DFT results

rocksalt MgO, migration of the Ni interstitial, path: the lowest for long-range travel, charge +2 by HSE06 (remark: a rival form or path lies close; the supercell may bias an open shell's anisotropy; not checked against measurements) => biaxial strain sensitivity of the activation energy for migration, (001) plane, tension positive, signed minimum over orientations -296 meV/%, dE_m/dε for in-plane biaxial strain, (001) plane (ε > 0 in tension, max. over orientations) 139 meV/%, min. dE_m/dε over orientations (uniaxial stress ∥ [110], tensile ε > 0) -148 meV/%, upper limit over orientations of the slope of hopping barrier versus tensile strain, uniaxial loading along [110] 66 meV/%
hexagonal GeO2, migration of the Fe interstitial, path: the lowest for long-range travel along one line, charge +2 by r²SCAN (remark: a rival form or path lies close; the supercell may bias an open shell's anisotropy; not checked against measurements) => biaxial strain sensitivity of the activation energy for migration, (001) plane, tension positive -40 meV/%, min. dE_m/dε over orientations (uniaxial stress ∥ [100], tensile ε > 0) -34 meV/%, upper limit over orientations of the slope of hopping barrier versus tensile strain, uniaxial loading along [100] 22 meV/%
θ-Al2O3 [C2/m], Co migration by the interstitial mechanism, path: the lowest for long-range travel along one line, charge 0 by GGA-PBEsol (remark: a rival form or path lies close; the supercell may bias an open shell's anisotropy; not checked against measurements) => biaxial strain sensitivity of the activation energy for migration, (001) plane, tension positive -37 meV/%, strain derivative of the migration barrier for uniaxial stress along [100] (tensile strain positive) 3 meV/%
anatase (TiO2), migration of the Ni interstitial, path: the lowest for long-range travel, charge +2 by GGA-PBEsol (remark: a rival form or path lies close; the supercell may bias an open shell's anisotropy; not checked against measurements) => biaxial strain sensitivity of the activation energy for migration, (001) plane, tension positive 67 meV/%, min. dE_m/dε over orientations (uniaxial stress ∥ [100], tensile ε > 0) -19 meV/%, upper limit over orientations of the slope of hopping barrier versus tensile strain, uniaxial loading along [100] 75 meV/%